Computed values

formula & symmetry & case & theory & remark & result \\
\hline
bare (0001) surface of α-Al$_{2}$O$_{3}$ & - & C atom (bonded to 2 H, N and C; one of 4 alike) of intact adsorbed Hf(NEtMe)4, coverage 0.73 per nm² & HSE06 ΔSCF on r²SCAN+rVV10 geometries & not checked against measurements & core-level C 1s binding-energy shift (relative to C bonded to 2 H, N and C in gaseous Hf(NEtMe)4) -0.31 eV \\
atomic hydrogen adsorbed on a freestanding buckled honeycomb monolayer of antimony & - & - & r²SCAN+rVV10 & not checked against measurements & formation energy when neutral (from H2 gas) 1.08 eV \\
amorphous phase of InGaZnO$_{4}$ (3 K/ps quench) & - & In atom (bonded to 5 O at 2.05 to 2.35 Å), defect-free, quenched sample 5 & DFT (r2SCAN) & such values missed their lab check, which had only other elements; a learned potential made the glass & quadrupole coupling C_Q of ¹¹⁵In -299 MHz; field-gradient asymmetry η 0.64 \\
aqueous-phase Si–C scission by HF in the Si(CH$_{2}$SiH$_{3}$)$_{2}$(OH)-CH$_{2}$SiH$_{3}$ cluster model of SiC or SiCO & - & 3 further explicit waters, etchant at 1 mol/L, dissociative path & ωB97M-V/SMD//B3LYP-D4 & this method missed its lab check & Gibbs energy barrier at 25 °C (largest rise from the reactants or any minimum reached first) 149.3 kJ/mol; log10 of the Eyring rate per bond in s⁻¹ (25 °C, 1 mol/L of etchant) -13.4; log10 of the second-order Eyring rate constant per bond in L mol⁻¹ s⁻¹ (25 °C, dilute limit) -13.4 \\
amorphous SiO$_{2}$ after drying, with 1.4 free OH/nm² and exposed, strained Si centers & - & surface Si atom (bonded to 4 O, and to N of the adsorbate; 1.5 Å below the adsorbate-free surface's top heavy atom) beside intact adsorbed NEt3, coverage 0.69 per nm² & r²SCAN on r²SCAN+rVV10 geometries & one small patch, and a learned potential made the glass; the surface is metastable, as it has a lower form & Bader charge of Si (ground state) 3.19 e; Bader charge of Si (with the core hole, counting its charge) 3.21 e \\
selenium atom replacing molybdenum in a free-standing 2H-MoSe$_{2}$ monolayer & - & - & hybrid DFT (HSE06) & such values missed their lab check & transition level above valence band (+1/0) 0.22 eV; transition level below conduction band (+1/0) 1.76 eV; transition level relative to the vacuum level (+1/0) -5.50 eV; transition level above valence band (0/-1) 1.23 eV; transition level below conduction band (0/-1) 0.75 eV; transition level relative to the vacuum level (0/-1) -4.50 eV \\
CH$_{3}$CHCH_ad → CH$_{2}$CHCH_ad + H_ad on δ-Ni$_{2}$Si (100) (Ni-terminated, axes b < a < c) & - & - & harmonic transition-state theory on rev-vdW-DF2 & this method missed its lab check on barriers & log10 of the forward rate constant in s⁻¹ (200 °C) 4.8; log10 of the forward rate constant in s⁻¹ (300 °C) 6.1; log10 of the forward rate constant in s⁻¹ (400 °C) 7.0; log10 of the backward rate constant in s⁻¹ (300 °C, per site at unit coverages) 8.9 \\
a-Ta$_{2}$O$_{5}$ (4.7 OH/nm²) & - & reaction O-H* + Ru(tmm)(CO)3 → O-Ru(CO)3(tmm·H)* (Ru(tmm)(CO)3 = tricarbonyl(trimethylenemethane)ruthenium) at a full inhibitor layer of trimethoxy(propyl)silane (bound by Si(nPr)(OMe)3 + H* → SiC5H13O2* + CH4O; 1.6 per nm²), less one molecule per cell,, 1.27 nm² cell, gas at 10 Pa & transition-state theory on HSE06-D3(BJ)//r²SCAN+rVV10 & not checked against measurements; one patch of a glass that a learned potential made; the product can fall back, so it assumes a further step that takes 1 s; the slab has a lower form; with estimated vibrations & log10 of the net rate per site in s⁻¹, ignoring competing reactions (150 °C) -6.4; log10 of the net rate per site in s⁻¹, ignoring competing reactions (250 °C) -6.1; log10 of the net rate per site in s⁻¹, ignoring competing reactions (350 °C) -7.3 \\
pristine W(110) & - & ordered monolayer of the phosphonic acid C2H7O3P (R-PO(OH)2 → RPO3H* + ½ H2, R = ethyl), 4.04 molecules per nm², 2 per cell & optB88-vdW on rev-vdW-DF2 geometries & this kind of calculation missed its lab check; such changes were mostly too negative; noisy by about 0.05 eV & change in work function on coating -2.96 eV \\
the gas-phase dissociative ionization e⁻ + ReF3 → ReF2⁺ + F + 2 e⁻ & - & - & CCSD(T)//ωB97X-D3(BJ) & not checked against measurements & thermochemical threshold energy at 0 K 13.75 eV \\
glassy GeO$_{2}$ & - & reaction Ge-O + H2 → Ge-H + H-O of one molecule with one Ge-O bond, at one 1.77 Å bond picked for a low transition state and for a low product, with the attacked Ge bonded to 4 O, and the leaving O to 2 Ge at an angle of 114° to the bond, at the transition state & r²SCAN+rVV10 & a learned potential made the glass; reducing the cations instead may be far more favourable & Bader charge of the attacked Ge 2.42 e; Bader charge of the leaving O -1.18 e; Bader charge of the molecule's attacking H -0.30 e; Bader charge of the transferred H 0.39 e \\
MoF$_{6}$ on an otherwise clean Cu(111) surface & - & coverage 1.14 per nm², intact & r²SCAN+rVV10 & this method missed its lab check & adsorption energy (negative if bound) -1.55 eV \\
bare Ru(0001) surface & - & reaction [C2H5S]* + Ru(tmm)(CO)3 → [C2H5S]Ru(tmm)(CO)2* + CO (Ru(tmm)(CO)3 = tricarbonyl(trimethylenemethane)ruthenium) at a full inhibitor layer of ethanethiol (bound by EtSH → C2H5S* + ½ H2; 6.3 per nm²), less one molecule per cell,, 1.57 nm² cell, gas at 10 Pa & transition-state theory on optB88-vdW//r²SCAN+rVV10 & not checked against measurements; from a constrained structure, not a true saddle; other bonds change too; the final products' energy is unknown; the top may be a constrained point on the way into the layer; with estimated vibrations & log10 of the net rate per site in s⁻¹, ignoring competing reactions (150 °C) -28.8; log10 of the net rate per site in s⁻¹, ignoring competing reactions (250 °C) -23.5; log10 of the net rate per site in s⁻¹, ignoring competing reactions (350 °C) -19.9 \\
amorphous In-Ga-Zn oxide (In:Ga:Zn = 5:1:6) & - & O atom (bonded to 2 In and 1 Zn; 2.90 Å from the defect) at interstitial H (charge +1; as a hydroxyl; nearest metals Zn at 2.3 Å, Zn at 2.5 Å, In at 2.5 Å, In at 2.7 Å and In at 2.9 Å) & LAK on r²SCAN geometries & such values missed their lab check; a learned potential made the glass & quadrupole coupling C_Q of ¹⁷O 4.71 MHz \\
the gas-phase dissociative ionization e⁻ + Fe(CO)3(NCMe) → Fe(CO)2(NCMe)⁺ + CO + 2 e⁻ & - & NCMe: acetonitrile & B2GP-PLYP-D3(BJ)//ωB97X-D3(BJ) & not checked against measurements; spin-contaminated & thermochemical threshold energy at 0 K 7.30 eV \\
4H-SiC & P6$_{3}$mc & N dopant on a C site paired with a Cl dopant on a C site, 4H polytype, charge +2, on the C site with 4 Si at 1.88 to 1.90 Å, atom: Cl with 4 Si at 2.21 to 2.67 Å and 1 N at 2.74 Å, part of the defect & DFT (r2SCAN) & - & Bader charge of Cl (ground state) -0.90 e \\
P substituting for Al at the Σ3 (111)[1-10] symmetric tilt grain boundary in CsCl-type RhAl & - & one solute atom per 0.61 nm² & DFT (r2SCAN) & not checked against measurements; the fracture surfaces are metastable & Rice-Wang change in the work of separation per solute atom (negative if embrittling) (solute at its most stable site on either fracture surface) -1.60 eV; change in the work of separation per area (solute at its most stable site on either fracture surface) -0.42 J/m²; free-surface segregation energy from a substitutional site in bulk RhAl (negative if bound) (solute at its most stable site on either fracture surface) -3.05 eV \\
H-covered Si0.5Ge0.5(001)-2×1, strained to the lattice of Si (−2.0%) & - & reaction Si3H8(g) + H* → SiH3* + Si2H6(g) (exchange with a surface group; the molecule's Si atom gives one of its own H atoms to the leaving group, and takes the surface's) at a surface Si atom, 2.36 nm² cell & transition-state theory on ωB97M-V//r²SCAN+rVV10 with a CCSD(T) cluster correction & not checked against measurements; a higher saddle may lie on the way; one random arrangement of the alloy & log10 of the rate of crossing the barrier in s⁻¹ (from the gas at 1 Torr, per free site, 400 °C) -10.7; log10 of the rate of crossing the barrier in s⁻¹ (from the gas at 1 Torr, per free site, 600 °C) -7.9; log10 of the rate of crossing the barrier in s⁻¹ (from the gas at 1 Torr, per free site, 800 °C) -6.1; log10 of the rate of crossing the barrier in s⁻¹ (from the gas at 1 Torr, per free site, 1000 °C) -4.8; log10 of the rate constant of crossing the barrier in s⁻¹ (from the adsorbed state, 400 °C) -2.8; log10 of the rate constant of crossing the barrier in s⁻¹ (from the adsorbed state, 600 °C) 0.8 \\
reaction Ir(EtCp)(cod)* + H* → Ir(cod)* + EtCpH* on Si-terminated IrSi(011) (axes b < a < c) & - & EtCpH: 1-ethylcyclopentadiene, cod: 1,5-cyclooctadiene & harmonic transition-state theory on rev-vdW-DF2 & this method missed its lab check on barriers; the path may rise further; the barrier may be far too high, as the path may not begin at the reactant's lowest pose; only an estimate, as no saddle converged & log10 of the forward rate constant in s⁻¹ (200 °C, per site at unit coverages) -7.9; log10 of the forward rate constant in s⁻¹ (300 °C, per site at unit coverages) -4.4; log10 of the forward rate constant in s⁻¹ (400 °C, per site at unit coverages) -2.0; log10 of the backward rate constant in s⁻¹ (300 °C, per site at unit coverages) -24.2 \\
gas-phase dissociation InEtCl2⁻ → InCl2⁻ + C2H5 & - & - & ωB97M-V//ωB97X-D3(BJ) & not checked against measurements & dissociation energy at 0 K 0.81 eV \\
the reaction NbI5(g) + 13/2 SiH3Cl(g) → NbSi2(s) + 5/4 SiI4(g) + 13/4 SiH2Cl2(g) + 13/2 H2(g) & - & - & optB88-vdW//rev-vdW-DF2 & this method missed its lab check, putting depositions too far uphill & electronic reaction energy -1.66 eV; reaction free energy with each gas at 1 bar (200 °C) -3.36 eV; reaction free energy with each gas at 1 bar (300 °C) -3.67 eV; reaction free energy with each gas at 1 bar (400 °C) -3.99 eV \\
SiMe4 adsorbed on bare Ir(111) & - & coverage 0.98 per nm², intact & r²SCAN+rVV10 & - & deformation energy of the surface 0.00 eV; deformation energy of the adsorbate 0.02 eV; interaction energy of the deformed adsorbate and surface -0.59 eV; nonlocal dispersion term of the adsorption energy -0.44 eV \\
hexagonal GaN & - & As dopant on a N site, charge +1, 1 unpaired electron & PBEsol (partly with r²SCAN force constants) + T-matrix & not checked against measurements; the defect's scattering is probably a little low; a weak resonance can come from the cell's size; leaves out scattering by the defect's spin or reorientation; rough, as its electronic state depends on the k-points; sensitive to a small gap between the defect's levels & resonant phonon-scattering frequency 3.0 THz \\
amorphous SiO2 with one OH group to six Si (modelled as Si36O75H6) & - & reaction Si-O + HF → Si-F + H-O of one molecule with one Si-O bond, at one 1.62 Å bond picked for a low product, with the attacked Si bonded to 4 O, and the leaving O to 2 Si at an angle of 138° to the bond & r²SCAN+rVV10 & this method missed its lab check on reaction energies; the glass is a bond-switching model & reaction energy (from the free gas and the empty glass, negative if favourable) -0.83 eV \\